Computed values

- InAs (F-43m), (111) ESF: DFT (r2SCAN) excess volume per unit fault area, ΔV/A 0.013 Å, −eΔφ across the fault, going toward the cation face (φ = electrostatic potential) 0.024 eV
- AlAs (F-43m), (111) intrinsic stacking fault, at a hole carrier density n_h of 10×10^20 cm^-3: DFT (r2SCAN) excess volume per unit fault area, ΔV/A 0.03 Å
- Hf (P63/mmc), intrinsic I_2 fault on the (0001) plane, stretched by 3% perpendicular to the plane, with the work term for that constant stress included: DFT (r2SCAN) (remark: rough) excess volume per unit fault area, ΔV/A 0.11 Å
- ZnO (P63mc), embedded four-layer slab with cubic stacking on (0001), both interfaces combined: DFT (r2SCAN) excess volume per unit fault area, ΔV/A 0.049 Å, −eΔφ across the fault, going toward the cation face (φ = electrostatic potential) -0.332 eV
- Pd (Fm-3m), coherent twin boundary on (111), under 3% compressive strain along the plane's normal, counting the work against that constant stress: DFT (r2SCAN) (remark: rough) excess volume per unit fault area, ΔV/A 0.02 Å
- SiC (F-43m), (111) intrinsic stacking fault, at a hole carrier density n_h of 10×10^20 cm^-3: DFT (r2SCAN) excess volume per unit fault area, ΔV/A 0.018 Å
- halfway point of the 1/2[1-11](110) slip path in a random bcc W0.917Re0.083 alloy, no segregation: DFT (r2SCAN) (remark: rough) expansion perpendicular to the fault plane 0.19 Å
- BN (P63mc), intrinsic I_2 fault on the (0001) plane: DFT (r2SCAN) excess volume per unit fault area, ΔV/A -0.038 Å, −eΔφ across the fault, going toward the cation face (φ = electrostatic potential) -0.080 eV
- PbTe (Fm-3m), coherent twin on (111) whose composition plane is a cation layer: DFT (r2SCAN) excess volume per unit fault area, ΔV/A 0.205 Å
- InN (P63mc), IDB*-type inversion domain boundary on the (10-10) plane, normal strain of −3% across the plane (negative = compressive), σ_⊥ held at the resulting value and its work included: DFT (r2SCAN) excess volume per unit fault area, ΔV/A 0.053 Å
- ZnTe (F-43m), CTB on (111), rotational twin, under 2% in-plane biaxial compression: DFT (r2SCAN) excess volume per unit fault area, ΔV/A 0.012 Å, −eΔφ across the fault, going toward the cation face (φ = electrostatic potential) -0.013 eV
- intrinsic stacking fault (ISF) on the (111) plane of random zincblende GaAs0.25Sb0.75, no segregation: DFT (r2SCAN) expansion perpendicular to the fault plane 0.034 Å